BLYP gives Li2BaMg2Si2 in R-3m (remark: doubtful: it includes the strain energy of another functional's geometry) a formation energy of -0.39 eV per atom. HSE06 predicts that Ag2SnSSe2 in No. 36 has a formation energy of -0.32 eV per atom.